First-principles data

PET-OMat-S (machine-learned potential) gives Sn₂Ge₇Si₃ [P3m1] a second-order elastic constant C44 of 32.47 GPa, a Poisson's ratio νH in the Hill approximation of 0.229, a HV (empirical estimate) of 5.546 GPa, a polycrystalline P-wave velocity of 4.759 km s⁻¹, a polycrystalline shear wave velocity of 2.822 km s⁻¹ and a Debye temperature from elastic wave velocities of 318.6 K.
PET-OMAD-S (machine-learned potential) gives BaCa₂Te₃ [P3̄m1] a second-order elastic constant C44 of 28.65 GPa, a Poisson's ratio νH in the Hill approximation of 0.249, a polycrystalline P-wave velocity of 3.636 km s⁻¹, a polycrystalline shear wave velocity of 2.102 km s⁻¹ and a Debye temperature from elastic wave velocities of 213.4 K.
Stillinger-Weber (force field) predicts that ordered ZnSe₀.₂₅Te₀.₇₅ [P3m1] has a second-order elastic constant C44 of 23.62 GPa, a Poisson's ratio νH in the Hill approximation of 0.323, a polycrystalline P-wave velocity of 4.208 km s⁻¹, a polycrystalline shear wave velocity of 2.153 km s⁻¹ and a Debye temperature from elastic wave velocities of 239.6 K.
PET-OMat-S (machine-learned potential) predicts that ZnIrTi₄ [P4/mmm] has a second-order elastic constant C44 of 107.0 GPa, a Poisson's ratio νH in the Hill approximation of 0.289, a polycrystalline P-wave velocity of 5.308 km s⁻¹, a polycrystalline shear wave velocity of 2.890 km s⁻¹ and a Debye temperature from elastic wave velocities of 381.4 K.
PBEsol gives ZnCuAgSc [F4̄3m] a second-order elastic constant C44 of 39.37 GPa, a direction-averaged Drude plasma frequency of 5.487 eV, a direction-averaged ρλ of 9.388 10⁻¹⁶ Ω m², a Poisson's ratio νH in the Hill approximation of 0.396, a polycrystalline P-wave velocity of 4.320 km s⁻¹ and a polycrystalline shear wave velocity of 1.794 km s⁻¹.
PET-OMAD-S (machine-learned potential) gives Zr2PtPdSi2 [P-6m2] a second-order elastic constant C44 of 68.69 GPa, a Poisson's ratio νH in the Hill approximation of 0.344, a polycrystalline P-wave velocity of 4.885 km s⁻¹, a polycrystalline shear wave velocity of 2.381 km s⁻¹ and a Debye temperature from elastic wave velocities of 311.2 K.
r2SCAN predicts that CsRb2RhF6 [R-3] has a second-order elastic constant C44 of 6.30 GPa, a maximum zone-centre vibrational frequency of the computational cell of 520.8 cm⁻¹, an energy of mixing ΔE_mix (reference states: Cs₃RhF₆ and Rb₃RhF₆, both in space group R3̄) of 20.11 meV atom⁻¹, a Poisson's ratio νH in the Hill approximation of 0.408, a polycrystalline P-wave velocity of 3.022 km s⁻¹ and a polycrystalline shear wave velocity of 1.192 km s⁻¹.
PBEsol gives Hg4S3Te [P3m1] a second-order elastic constant C44 of 11.48 GPa, a Poisson's ratio νH in the Hill approximation of 0.379, a polycrystalline P-wave velocity of 3.044 km s⁻¹, a polycrystalline shear wave velocity of 1.343 km s⁻¹ and a Debye temperature from elastic wave velocities of 149.6 K.